Computed values

compound  case  method  remark  ΔBE(O 1s) relative to the O mean in the defect-free film [eV]
amorphous InGaZnO4 with a low mass density of 5.53 g cm⁻³  O atom (neighbours Ga at 1.85 Å (which has 4 O), Ga at 1.88 Å (4 O), In at 2.11 Å (5 O); 2.6 Å from the defect) at an O vacancy holding one H (charge -1; as H on metal; the missing O was bonded to 2 In and 1 Ga; nearest metals Ga at 2.0 Å, In at 2.6 Å, In at 2.9 Å, Ga at 2.9 Å and Zn at 3.3 Å)  LAK ΔSCF on r²SCAN geometries  not checked against measurements; a learned potential made the glass; metals trap two of the electrons, and in HSE06 such forms are almost never as stable as charge +1; without the cell's charged background, about 0.2 eV higher per unit of positive charge  0.24